Simulation summary

According to PBEsol ΔSCF on r2SCAN+rVV10 geometries, an O atom (in a molecule with no bond to the surface; bonded to H and C; accepting an H bond from O, donating an H bond to O; one of 2 alike) of intact adsorbed ethylene glycol on α-cristobalite SiO2 (101) with silanol number αOH = 4.9 nm⁻² (single silanols) (coverage = 0.61/nm2) (remark: not checked against measurements) has a core-level O 1s binding-energy shift (relative to O bonded to H and C in gaseous glycol, a mean over 2 such atoms) of 0.10 eV.
According to r2SCAN ΔSCF, an O atom (neighbours Ga at 1.86 Å (which has 4 O), In at 2.11 Å (5 O), In at 2.11 Å (6 O); 2.78 Å from the defect) at an O vacancy (charge +2; the missing O was bonded to 3 In and 1 Ga; nearest metals In at 2.4 Å, Ga at 2.5 Å, In at 2.5 Å, In at 2.6 Å and Ga at 3.3 Å) in amorphous InGaO_x (In/Ga = 2/1) (remark: not checked against measurements; a learned potential made the glass; includes a lasting rearrangement of the glass; without the cell's charged background, about 0.2 eV higher per unit of positive charge) has a core-level O 1s binding-energy shift (relative to its element's mean in the defect-free film) of 0.47 eV.
At the LAK ΔSCF on r2SCAN geometries level, an O atom (neighbours In at 2.07 Å (which has 5 O), In at 2.08 Å (5 O), In at 2.08 Å (6 O)) in amorphous InZnO_x (In/Zn = 5/1) (no defects, quench #6) (remark: not checked against measurements; a learned potential made the glass) shows a core-level O 1s binding-energy shift (relative to its element's mean in the defect-free film) of -0.15 eV.
At the LAK ΔSCF on r2SCAN geometries level, an O atom (neighbours Ga at 1.81 Å (which has 4 O), Ga at 1.84 Å (5 O), Zn at 2.06 Å (4 O); 3.53 Å from the defect) at an O vacancy (charge 0; the missing O was bonded to 2 Ga and 1 Zn; nearest metals Ga at 1.4 Å, Ga at 1.6 Å, Zn at 2.4 Å, Ga at 3.1 Å and Ga at 3.3 Å) in amorphous GaZnO_x (Ga/Zn = 2/1) (remark: not checked against measurements; a learned potential made the glass) shows a core-level O 1s binding-energy shift (relative to its element's mean in the defect-free film) of -0.48 eV.
According to HSE06 ΔSCF on r2SCAN geometries, Sr on La's site in hexagonal La2O3 [P-3m1] (charge -1, atom: O with 3 La at 2.33 to 2.41 Å and 1 Sr at 2.44 Å, 2.4 Å from the defect) (remark: such values missed their lab check) has a core-level O 1s binding-energy shift (relative to the same site in the perfect crystal) of -0.30 eV and a core-level O 1s binding-energy shift (relative to the mean over O's sites in the perfect crystal) of -0.17 eV.
At the r2SCAN ΔSCF on HSE06 geometries level, an O atom (bonded to 4 Hf at 2.16 to 2.30 Å; 3.1 Å from the defect's centre; 5.2 Å into the monoclinic HfO2 from the interface) at interstitial H (charge +1; 5.6 Å into the monoclinic HfO2 from the interface) in a stack of amorphous SiO2 with a monoclinic HfO2(001) overlayer (remark: atoms' shifts narrowly missed their lab check; one small model of the interface) shows a core-level O 1s binding-energy shift (relative to the same atom without the defect) of 0.31 eV.
At the HSE06 ΔSCF on r2SCAN+rVV10 geometries level, an O atom (in C2H3O2; bonded to C; accepting 2 H bonds from O) of reacted acetic acid (split into C2H3O2 (on Zr) and H (on O)) on hydroxylated monoclinic ZrO2(001) surface (7.5 bridging OH/nm²) (coverage = 0.93/nm2) (remark: not checked against measurements; other products may be lower) shows a core-level O 1s binding-energy shift (relative to O bonded to C in gaseous AcOH) of -1.66 eV.
At the LAK ΔSCF on r2SCAN geometries level, an O atom (neighbours Ga at 1.81 Å (which has 4 O), Zn at 1.95 Å (4 O), Zn at 1.95 Å (4 O); 3.22 Å from the defect) at an O vacancy (charge 0; the missing O was bonded to 1 Ga and 3 Zn; nearest metals Zn at 1.4 Å, Zn at 1.8 Å, Zn at 1.9 Å, Ga at 3.0 Å and Zn at 3.4 Å) in amorphous Ga-Zn oxide (Ga:Zn = 1:5) (remark: not checked against measurements; a learned potential made the glass; includes a lasting rearrangement of the glass) shows a core-level O 1s binding-energy shift (relative to its element's mean in the defect-free film) of -0.40 eV.
According to HSE06 ΔSCF on r2SCAN geometries, an O atom (of a hydroxyl; neighbours In at 2.08 Å (which has 6 O), In at 2.29 Å (6 O), In at 2.51 Å (7 O); H at 0.982 Å; 0.98 Å from the defect) at interstitial H (charge +1; as a hydroxyl; nearest metals Zn at 2.5 Å, In at 2.5 Å, Ga at 2.7 Å, In at 2.7 Å and In at 2.9 Å) in amorphous In-Ga-Zn oxide (In:Ga:Zn = 2:1:1) (remark: a learned potential made the glass; includes a lasting rearrangement of the glass; without the cell's charged background, about 0.2 eV higher per unit of positive charge) has a core-level O 1s binding-energy shift (relative to its element's mean in the defect-free film) of 0.71 eV.
According to HSE06 ΔSCF on r2SCAN geometries, an O atom (of a hydroxyl; neighbours Ga at 1.88 Å (which has 5 O), Zn at 2.02 Å (4 O); H at 0.994 Å; 0.99 Å from the defect) at interstitial H (charge +1; as a hydroxyl; nearest metals Zn at 2.2 Å, Ga at 2.3 Å, Zn at 2.4 Å, Zn at 2.6 Å and Ga at 2.6 Å) in amorphous GaZnO_x (Ga/Zn = 1/1) (remark: a learned potential made the glass; without the cell's charged background, about 0.2 eV higher per unit of positive charge) has a core-level O 1s binding-energy shift (relative to its element's mean in the defect-free film) of 0.78 eV.
According to HSE06 ΔSCF on r2SCAN+rVV10 geometries, an O atom (in a molecule with no bond to the surface; bonded to C and Si; one of 3 alike) of intact adsorbed (3-aminopropyl)triethoxysilane on hydroxylated α-Al2O3(0001), with 15.3 bridging OH per nm² (coverage 0.73 per nm²) (remark: not checked against measurements) has a core-level O 1s binding-energy shift (relative to O bonded to C and Si in gaseous APTES) of -0.11 eV.
At the r2SCAN ΔSCF on HSE06 geometries level, an O atom (bonded to 3 Al at 1.77 to 1.92 Å; 4.6 Å from the defect's centre; 2.5 Å into the amorphous Al2O3 from the interface) at an O vacancy (charge +2; 0.1 Å into the amorphous Al2O3 from the interface) in a stack of amorphous Al2O3 capped with amorphous HfO2 (remark: atoms' shifts narrowly missed their lab check; one small model of the interface; includes a wider rearrangement of the stack; atoms move off their sites; a lower structure may be missing) shows a core-level O 1s binding-energy shift (relative to the same atom without the defect) of 1.17 eV.
According to HSE06 ΔSCF on r2SCAN geometries, an O atom (neighbours In at 2.17 Å (which has 6 O), In at 2.18 Å (6 O), In at 2.29 Å (6 O), In at 2.37 Å (6 O)) in a-In2O3 (no defects, quench #5) (remark: not checked against measurements; a learned potential made the glass) has a core-level O 1s binding-energy shift (relative to its element's mean in the defect-free film) of -0.62 eV.
At the PBEsol ΔSCF on r2SCAN geometries level, the complex formed by Sc replacing Hf and Sc replacing Hf (Sc_Hf–Sc_Hf) in monoclinic HfO2 [#14] (charge 0, atom: O with 1 O at 1.49 Å, 2 Hf at 2.20 Å and 1 Sc at 2.26 Å, 2.3 Å from the defect) (remark: such values missed their lab check; less sure, as charge may have moved towards the hole) shows a core-level O 1s binding-energy shift (relative to the same site in the perfect crystal) of 2.68 eV and a core-level O 1s binding-energy shift (relative to the mean over O's sites in the perfect crystal) of 2.44 eV.
At the r2SCAN ΔSCF level, an O atom (neighbours Ga at 1.84 Å (which has 4 O), Ga at 1.88 Å (4 O), In at 2.26 Å (6 O); 3.8 Å from the defect) at an O vacancy holding one H (charge +1; as H on metal; the missing O was bonded to 3 Ga; nearest metals Ga at 1.5 Å, Ga at 1.9 Å, Ga at 3.4 Å, Ga at 3.6 Å and Ga at 3.6 Å) in amorphous In-Ga oxide (In:Ga = 1:5) (remark: not checked against measurements; a learned potential made the glass; includes a lasting rearrangement of the glass; without the cell's charged background, about 0.2 eV higher per unit of positive charge) shows a core-level O 1s binding-energy shift (relative to its element's mean in the defect-free film) of 0.26 eV.
At the HSE06 ΔSCF level, an O atom (bonded to 1 H at 0.98 Å, 1 Si at 1.64 Å and 1 Hf at 2.30 Å; bonded to the added H; 0.7 Å into the amorphous SiO2 from the interface) at an O vacancy with added H (charge +3; 1.4 Å into the amorphous SiO2 from the interface) in a stack of orthorhombic Hf0.5Zr0.5O2(100)/amorphous SiO2 stack (remark: atoms' shifts narrowly missed their lab check; one small model of the interface; the alloy is an ordered stand-in; includes a wider rearrangement of the stack; atoms move off their sites; the passivant doesn't stay bonded at the defect) shows a core-level O 1s binding-energy shift (relative to the same atom without the defect) of 3.52 eV.
At the LAK ΔSCF on r2SCAN geometries level, an O atom (neighbours Ga at 1.82 Å (which has 4 O), Zn at 1.91 Å (5 O), Zn at 1.91 Å (4 O); 3.08 Å from the defect) at an O vacancy holding two H (charge 0; as two H on metals; the missing O was bonded to 1 Ga and 3 Zn; nearest metals Zn at 2.0 Å, Ga at 2.2 Å, Zn at 2.3 Å, Zn at 2.3 Å and Ga at 3.3 Å) in amorphous GaZnO_x (Ga/Zn = 1/2) (remark: not checked against measurements; a learned potential made the glass) shows a core-level O 1s binding-energy shift (relative to its element's mean in the defect-free film) of -0.24 eV.
At the r2SCAN ΔSCF level, an O atom (neighbours Ga at 1.85 Å (which has 4 O), Zn at 1.92 Å (5 O), In at 2.04 Å (5 O); 3.28 Å from the defect) at an O vacancy (charge 0; the missing O was bonded to 1 In, 1 Ga and 2 Zn; nearest metals Ga at 1.6 Å, In at 1.6 Å, Zn at 2.7 Å, Zn at 2.9 Å and Ga at 3.1 Å) in amorphous indium gallium zinc oxide with an atomic ratio of In:Ga:Zn = 1:1:2 (remark: not checked against measurements; a learned potential made the glass) shows a core-level O 1s binding-energy shift (relative to its element's mean in the defect-free film) of -0.11 eV.
At the RPBE ΔSCF on r2SCAN+rVV10 geometries level, an O atom (in C12H10Co2O6; bonded to C, and to 2 Al of the surface; one of 2 alike) of reacted dicobalt hexacarbonyl tert-butylacetylene (rearranged) on bare Al(111) (coverage 0.91 per nm²) (remark: not checked against measurements; other products may be lower) shows a core-level O 1s binding-energy shift (relative to O bonded to C in gaseous CCTBA, after adding the adsorbate-free surface's work function) of -3.17 eV.
According to HSE06 ΔSCF on r2SCAN geometries, a random atom in amorphous indium gallium zinc oxide with an atomic ratio of In:Ga:Zn = 1:3:2 (without defects) (remark: not checked against measurements; a learned potential made the glass) has a core-level O 1s binding-energy shift (relative to its element's mean in the defect-free film, mean over 64 sites) of 0.00 eV, a core-level O 1s binding-energy shift (relative to its element's mean in the defect-free film, lowest of 64 sites) of -0.88 eV, a core-level O 1s binding-energy shift (relative to its element's mean in the defect-free film, highest of 64 sites) of 0.97 eV, a scatter (1σ) of the core-level O 1s binding-energy shift (over 64 sites) of 0.41 eV, a core-level O 1s binding-energy shift (relative to its element's mean in the defect-free film, mean over the 17 sites where it's bonded to 2 Ga and 1 Zn) of 0.19 eV and a core-level O 1s binding-energy shift (relative to its element's mean in the defect-free film, mean over the 7 sites where it's bonded to 3 Ga) of 0.45 eV.
At the r2SCAN ΔSCF on HSE06 geometries level, an O atom (bonded to 1 H at 0.97 Å and 3 Hf at 2.21 to 2.41 Å; bonded to the added H; 2.9 Å into the amorphous HfO2 from the interface) at interstitial H (charge +1; 3.3 Å into the amorphous HfO2 from the interface) in a stack of amorphous InGaZnO4 capped with amorphous HfO2 (remark: atoms' shifts narrowly missed their lab check; one small model of the interface) shows a core-level O 1s binding-energy shift (relative to the same atom without the defect) of 2.20 eV.
At the r2SCAN ΔSCF on HSE06 geometries level, an O atom (bonded to 1 H at 1.00 Å and 2 Hf at 2.07 to 2.21 Å; bonded to the added H; 2.2 Å into the amorphous HfO2 from the interface) at an O vacancy with added 2 H (charge +4; 1.8 Å into the amorphous HfO2 from the interface) in a stack of amorphous HfO2 on amorphous InGaZn4O7 (remark: atoms' shifts narrowly missed their lab check; one small model of the interface; includes a wider rearrangement of the stack; the passivant doesn't stay bonded at the defect) shows a core-level O 1s binding-energy shift (relative to the mean line inside the amorphous HfO2 without the defect) of 2.38 eV.
According to PBEsol ΔSCF on HSE06 geometries, the mean line of the regular O atoms inside the amorphous SiO2 on the channel's lower face in a stack of HfO2/SiO2 on (001) Si0.5Ge0.5 coherently strained to silicon (remark: one small model of the interface; the alloy is an ordered stand-in; includes this model's interface dipole) has a core-level O 1s binding-energy shift (relative to the mean line inside the amorphous SiO2 on the channel's upper face) of -0.04 eV.
At the HSE06 ΔSCF on r2SCAN geometries level, an O atom (neighbours Ga at 1.88 Å (which has 4 O), Ga at 1.93 Å (4 O), Ga at 1.95 Å (4 O); 2.36 Å from the defect) at an O vacancy holding one H (charge +1; as H on metal; the missing O was bonded to 2 In and 2 Ga; nearest metals Ga at 2.1 Å, In at 2.2 Å, Ga at 2.4 Å, In at 2.9 Å and In at 3.4 Å) in amorphous In-Ga oxide (In:Ga = 1:1) (remark: not checked against measurements; a learned potential made the glass; the structure isn't a minimum in HSE06; without the cell's charged background, about 0.2 eV higher per unit of positive charge) shows a core-level O 1s binding-energy shift (relative to its element's mean in the defect-free film) of 1.35 eV.